First-principles data

* wurtzite GaN with Er on 4.17% of the cation sites, stress-free, one quasi-random Ga46Er2N48 cell, single domain: r2SCAN (remark: not checked against measurements) piezoelectric coefficient e<sub>33</sub> 0.82 C m⁻², piezoelectric coefficient e<sub>31</sub> -0.43 C m⁻², piezoelectric coefficient e<sub>15</sub> -0.29 C m⁻², e<sub>31</sub>,f -0.65 C m⁻²
* SiMe3(OEt) adsorbed on Si(100)-(2×1), with one Cl on each dimer atom, molecularly adsorbed at 0.85 per nm²: HSE06-D3//r2SCAN+rVV10 (remark: not checked against measurements) adsorption energy E<sub>ads</sub> (negative = exothermic) -0.45 eV
* baddeleyite (ZrO<sub>2</sub>), Hg substitutional on Zr, net magnetization 0 μB (q = +2), 1 μB (q = +1): HISS (remark: the host also self-traps holes; such values missed their lab check) vertical photoionization energy for hole emission from charge state +2 2.30 eV
* Sb substituting for Si at the (131) twin boundary in C54 TiSi2, one solute atom per 0.73 nm², with a the shortest axis and c the longest: PBEsol (remark: not checked against measurements) effect of solute on work of separation, per solute atom, Rice-Wang (positive = cohesion-enhancing, negative = embrittling), ground-state solute site on either fracture surface -1.55 eV
* vapor-phase reaction of the amidinate Rh(Me-amd)(CO)<sub>2</sub> with SiH<sub>4</sub> yielding RhH(Me-amd)(SiH<sub>3</sub>)(CO)<sub>2</sub>, Me-amd: N,N'-dimethylacetamidinate: ωB97M-V//ωB97X-D3(BJ) (remark: this method missed its lab check on transition metals' reaction enthalpies) 298 K reaction enthalpy -14.3 kJ mol⁻¹, free enthalpy of reaction Δ<sub>r</sub>G at 100 °C and 1 bar 36.8 kJ mol⁻¹, free enthalpy of reaction Δ<sub>r</sub>G at 200 °C and 1 bar 50.9 kJ mol⁻¹, free enthalpy of reaction Δ<sub>r</sub>G at 300 °C and 1 bar 64.8 kJ mol⁻¹, free enthalpy of reaction Δ<sub>r</sub>G at 400 °C and 1 bar 78.6 kJ mol⁻¹
* InGaZnO4 [P2/m], Al on Ga's site next to Zn on Ga's site, Ga and Zn ordered in rows, charge -1, atom: Zn with 5 O at 1.98 to 2.37 Å, part of the defect: HSE06 ΔSCF on r2SCAN geometries (remark: such values missed their lab check, which had only other elements) Zn 2p core-level shift (CLS) referenced to the ideal bulk crystal -0.54 eV
* pseudomorphic Al0.25Ga0.75N on GaN(0001), N atom (bonded to 1 Al at 1.91 Å and 3 Ga at 1.95 to 1.96 Å; 3.9 Å from the defect's centre; 3.5 Å into the Al0.25Ga0.75N from the interface at the Ga face (0001) of GaN) at interstitial H (charge -1; 2.3 Å into the Al0.25Ga0.75N from the interface at the Ga face (0001) of GaN) in a stack: PBEsol ΔSCF on HSE06 geometries (remark: atoms' shifts narrowly missed their lab check; one small model of the interface; the alloy is an ordered stand-in; includes this model's interface dipole) N 1s XPS chemical shift relative to the average binding energy inside defect-free GaN -0.35 eV, initial-state part of ΔE<sub>B</sub>(N 1s) w.r.t. the mean E<sub>B</sub> of interior sites in GaN with the defect absent -0.47 eV, N 1s CLS, final-state term (zero at the mean line inside defect-free GaN) 0.12 eV
* amorphous In-Zn oxide (In:Zn = 1:3), O atom (bonded to 1 In and 3 Zn; to 1 In and 4 Zn without the defect; 3.79 Å from the defect) at interstitial H (charge -1; as a hydroxyl; nearest metals In at 2.4 Å, Zn at 2.5 Å, Zn at 2.6 Å, Zn at 2.8 Å and Zn at 2.9 Å): HSE06 on r2SCAN geometries (remark: such values missed their lab check; a learned potential made the glass; it may ionize in a larger cell; metals trap two of the electrons, and in HSE06 such forms are almost never as stable as charge +1; includes a lasting rearrangement of the glass) ¹⁷O quadrupole coupling C_Q (eQV_zz/h) 1.93 MHz
* layered hexagonal (held flat) GaN with Gd on 8.33% of the cation sites, clamped to the wurtzite phase's (0001) plane at -2% biaxial strain, one quasi-random Ga44Gd4N48 cell: r2SCAN (remark: not checked against measurements) energy relative to the wz film 570.5 meV per formula unit
* gas-phase dissociative ionization e⁻ + Ti(NCO)(OMe)3 → Ti(NCO)(OMe)2 + OCH3⁺ (rearranged) + 2 e⁻: B2GP-PLYP-D3(BJ)//ωB97X-D3(BJ) (remark: not checked against measurements) reaction threshold energy from thermochemistry at 0 K 11.37 eV
* YBi<sub>2</sub>Cu<sub>2</sub>O<sub>4</sub>Se<sub>2</sub> [I4/mmm], geometry optimized at the r²SCAN level: HSE06 + Boltzmann transport with a constant mean free path (remark: not checked against measurements) transverse orbital magnetoresistance Δρ/ρ at Bλ = 100 T nm (averaged over three axes) 1.2 %, transverse orbital magnetoresistance Δρ/ρ at Bλ = 1000 T nm (averaged over three axes) 45 %, longitudinal orbital magnetoresistance Δρ/ρ at Bℓ = 100 T nm, averaged over three axes 0.25 %, longitudinal orbital magnetoresistance Δρ/ρ at Bℓ = 1000 T nm, averaged over three axes 6.7 %
* AlN, As substitutional on Al, charge -3, spin 1/2, about C1 symmetry, nucleus: Al with 4 N at 1.84 to 1.92 Å, 2.73 Å from the atom with the most spin: r2SCAN on HSE06 geometries (remark: this charge is never the stable one; the isotropic part lacks core polarization) ²⁷Al isotropic hyperfine coupling constant -8.75 MHz, axial hyperfine coupling constant b of ²⁷Al with A∥ = a + 2b 1.26 MHz
* W [Im-3m], Sb on W's site at the 1/2⟨111⟩ edge dislocation, b = 1/2⟨111⟩, line direction ⟨112⟩, slip plane (110), defect spacing of 7.7 Å along the line: PBEsol (remark: the same calculation in r2SCAN missed its lab check) dislocation binding energy E<sub>b</sub> (E<sub>b</sub> > 0 means attraction) 1.79 eV
* Σ11 (110) twist grain boundary in bcc Ta: PBEsol + spin-orbit coupling + Landauer transport (remark: the same calculation in r2SCAN missed its lab check) ASR (area-specific resistance) 0.576 fΩ m², mean electron reflectance 50.2 %, Landauer–Büttiker conductance per unit area 0.8709 ×10¹⁵ S/m²
* AlAs, Ni substitutional on Al: r2SCAN with HSE06 band edges (remark: a charge may not be stable; this method missed its lab check) lowest stable charge state -2 e
* aqueous equilibrium [SnF3]⁻ + F⁻ ⇌ [SnF4]²⁻: ωB97M-V/SMD//B3LYP-D4 with 12 explicit outer waters (remark: this method missed its lab check; the method's mean absolute error on like measurements is 1.8 log units) binding constant expressed as log10 K at 25 °C -1.0, standard Gibbs free energy change for the reaction at 25 °C 5.7 kJ mol⁻¹
* Si<sub>0.5</sub>Ge<sub>0.5</sub>(100)(2×1) with two H per dimer (one on each atom), etch step (*Si)GeH3 + *Si-H → *Si + *Si + GeH4(g) (GeH4 leaving, with a neighbour's H; once the site has reacted with 2 H2), Ge site with initial Ge-H bond lengths of 1.53, 1.53 and 1.54 Å and Ge-Si of 2.39 Å, cleavage of the 2.39 Å bond, 1.22 nm² surface cell: r2SCAN+rVV10 (remark: this method missed its lab check on barriers; one random arrangement of the alloy) activation energy 2.12 eV
* a-Ga-Zn-O (cation ratio Ga:Zn = 5:1), Ga atom (with a share of the trapped electrons; neighbours O at 1.95, 1.97, 1.99 and 2.17 Å; nearest metal Ga at 2.48 Å; 2.61 Å from the defect) at interstitial H (charge -1; as a hydroxyl; nearest metals Ga at 2.3 Å, Zn at 2.4 Å, Ga at 2.5 Å, Ga at 2.6 Å and Ga at 2.7 Å): LAK on r2SCAN geometries (remark: such values missed their lab check; a learned potential made the glass; metals trap two of the electrons, and in HSE06 such forms are almost never as stable as charge +1; includes a lasting rearrangement of the glass) ⁷¹Ga quadrupolar coupling constant C_Q 33.1 MHz, electric-field-gradient (EFG) asymmetry η 0.80
* midway position of the rigid shift by 1/6[11-2] across (111) in a random face-centred cubic Al<sub>0.917</sub>Ag<sub>0.083</sub> alloy, no solute redistribution: r2SCAN (remark: rough) dilatation normal to the fault 0.11 Å
* [Bi(C<sub>2</sub>H<sub>5</sub>NO<sub>2</sub>)(OH)(H<sub>2</sub>O)<sub>3</sub>]2+ in water, distorted pentagonal pyramidal, singlet, ligand bound by 2 carboxyl O, protonated at amine N; ligand, in any protonation state: glycinate: B3LYP-D4/C-PCM with no outer waters smallest bond length r(Bi–O) to a ligand carboxyl group 2.476 Å, Bi–O(ligand carboxyl) bond length (max.) 2.559 Å, Bi–OH distance 2.112 Å, distance from Bi to the nearest coordinated water oxygen 2.498 Å, Bi–H2O bond length (max) 2.517 Å
* gas-phase reaction Al(CH3)3 + SiH(OSiH3)3 → Al(Si(OSiH3)3)(CH3)2 + CH4, second reactant: a molecular model of a hydride; surface modeled: silica: r2SCAN-D4//ωB97X-D3(BJ) (remark: not checked against measurements) Δ‡H at 298 K (singlet PES, referenced to separated reactants) 115.2 kJ mol⁻¹
* Cu<sub>2</sub>O(100) model of the Cu native oxide, with 5.6 bridging OH sites per nm², reaction Ru(PhEt)(Et-chd) → Ru(PhEt)* + Et-chd (Ru(PhEt)(Et-chd) = (1-ethyl-1,4-cyclohexadiene)(ethylbenzene)ruthenium), cell footprint 1.43 nm²: rev-vdW-DF2//r2SCAN+rVV10 (remark: not checked against measurements) overall reaction energy, separated reactants to separated products 1.11 eV
* Ce-doped polar orthorhombic Hf<sub>0.5</sub>Zr<sub>0.5</sub>O<sub>2</sub> (Pca2₁) with Ce on 6.25% of cation sites, (111) epitaxial film, biaxial strain of +1%, alloy modelled by one Hf<sub>15</sub>Zr<sub>15</sub>Ce<sub>2</sub>O<sub>64</sub> SQS, spatially uniform switching via a tetragonal structure: r2SCAN+rVV10 (remark: this method missed its lab check; real films switch at far lower fields) ideal coercive field from the steepest point of the switching energy profile, forward 11.6 MV/cm, intrinsic coercive field from the maximum slope of the switching path, backward 11.3 MV/cm
* the gas-phase dissociative ionization e⁻ + SiH2=NH → SiH2N⁺ (rearranged) + H + 2 e⁻, parent molecule: silanimine: PBE0-D3(BJ)//ωB97X-D3(BJ) (remark: not checked against measurements) reaction threshold energy from thermochemistry at 0 K 11.74 eV
* w-GaN:Y with Y at 8.33% of cation sites, (0001) growth plane, +3% biaxial strain, one quasi-random Ga<sub>44</sub>Y<sub>4</sub>N<sub>48</sub> simulation cell, free of domain walls: r2SCAN+rVV10 clamped-ion piezoelectric constant e33 -0.73 C m⁻², internal-strain contribution to the piezoelectric constant e33 2.26 C m⁻², elastic constant C33 without internal-strain relaxation 386 GPa
* baddeleyite-type HfO<sub>2</sub>, Cr substitutional on Hf, charge -1, spin 3/2, about C1 symmetry, nucleus: O with 1 Cr at 1.94 Å and 2 Hf at 2.04 to 2.05 Å, 1.94 Å from the atom with the most spin: r2SCAN on HSE06 geometries ¹⁷O NQCC -1.97 MHz, net spin within the atom's Voronoi cell 0.013 electrons
* pre-reaction complex of the gas-phase protolysis TiI4 + (CH3)3CNH2 → Ti((CH3)3CNH)I3 + HI, singlet spin state: ωB97X-D3(BJ) distance between the H and I atoms that become bonded in the reaction 2.84 Å, hydrogen-iodine bond order from Mayer analysis for the bond that the reaction forms 0.00
* the gas-phase reaction Al(CH3CH(CH3)O)(CH3)2 + Si(OH)(OSiH3)3 → Al(CH3)2(OH) + Si(OSiH3)3(OCH(CH3)2), second reactant: a molecular model of a lone silanol; surface modeled: silica: PW6B95-D3(BJ)//ωB97X-D3(BJ) (remark: not checked against measurements) 298 K reaction enthalpy -8.9 kJ mol⁻¹
* alpha-SnO [P4/nmm], interstitial B, with the pure elements as reservoirs: r2SCAN+rVV10 with HSE06 band edges (remark: an unsure finite-size correction; a lower state may be missing; not checked against measurements) E<sub>form</sub> (E<sub>F</sub> at midgap) 1.47 eV, defect charge state q (E<sub>F</sub> at midgap) 1 e
* L21 Ni<sub>2</sub>ZrAl: r2SCAN (remark: not checked against measurements; the lattice has imaginary phonons at 295 K in one or more functionals) Fermi surface area (both spin channels included) 32.2 Å⁻², ⟨v<sub>F</sub>⟩ 3.98 ×10⁵ m/s, g(E<sub>F</sub>), electronic density of states per atom at the Fermi level 0.768 states/(eV atom)
* an isolated pair of neutral Be and La atoms, lowest electronic state found, head-on collision, by centre-of-mass energy: scalar-relativistic PBE0 (remark: not checked against measurements) r<sub>min</sub> at 1 eV 1.914 Å, r<sub>min</sub> at 3 eV 1.715 Å, r<sub>min</sub> at 10 eV 1.401 Å, r<sub>min</sub> at 30 eV 1.139 Å, r<sub>min</sub> at 100 eV 0.837 Å, r<sub>min</sub> at 300 eV 0.598 Å
* a shorted capacitor of polar (Pca21) Hf0.5Zr0.5O2 (111) between Pt(111) electrodes, 6 cation planes thick, ordered alloy, fcc Pt strained to fit the film, abrupt single-domain model, polarization counted from cubic fluorite: RPBE on r2SCAN+rVV10 geometries (remark: the same calculation in r2SCAN+rVV10 missed its lab check; an electrode reconstructed; includes any change in the interface's bonding) switching-induced shift of the electron injection barrier (P away from minus toward the electrode) -0.01 eV